Calculated properties

clean Pt(111) surface, S atom (bonded to H and C, and to Pt of the surface) of intact adsorbed EtSH, coverage 0.94 × 10¹⁴ cm⁻² | r2SCAN ΔSCF on r2SCAN+rVV10 geometries (remark: its lab check passed, but had no case like this) | S 2p3/2 core-level binding energy relative to E_F (calibrated against one experimental peak) 163.48 eV
hydroxylated (11̄02)-oriented α-Al₂O₃ slab with 4.1 singly coordinated and 4.1 bridging OH groups per nm², S atom (in SH; bonded to H, and to Al of the surface; accepting an H bond from O) of reacted H2S (split into SH (on Al) and H (on O)), coverage 0.82 × 10¹⁴ cm⁻² | r2SCAN ΔSCF on r2SCAN+rVV10 geometries (remark: its lab check passed, but had no case like this; other products may be lower) | S 2p3/2 BE (vs. E_vac of the adsorbate-free surface, one-point calibration to experiment) 166.68 eV
zinc-blende ZnS(110), with one H2S for each top Zn, a third of them split into SH and H, surface S atom (bonded to Zn, and to Si of the adsorbate; accepting 2 H bonds from S; 0.2 Å below the adsorbate-free surface's top heavy atom) beside the adsorbed product of the step S-H* + Si2Cl6 → S-Si(SiCl3)Cl2* + HCl (SiCl3 = trichlorosilyl), coverage 0.82 per nm² | PBEsol ΔSCF on r2SCAN+rVV10 geometries (remark: its lab check passed, but had no case like this; the surface is metastable, as it has a lower form; the product may have lower forms) | S 2p3/2 BE (vs. E_vac of the adsorbate-free surface, one-point calibration to experiment) 166.62 eV | ΔBE(S 2p3/2) vs. the substrate peak 0.15 eV